Calculated properties

According to r2SCAN+rVV10, YAsOSe2 (space group P4/nmm) (remark: has imaginary modes) has a most imaginary phonon frequency of -196 cm-1.
According to r2SCAN+U, BaMo3B4O12 (space group C2) has a highest phonon frequency of 1448 cm-1, a highest longitudinal phonon frequency at gamma of 1448 cm-1, a mean phonon frequency of 515 cm-1, a Debye temperature of the mean phonon frequency of 989 K, a widest phonon gap of 174 cm-1 and a zero point energy of 95.9 meV/atom.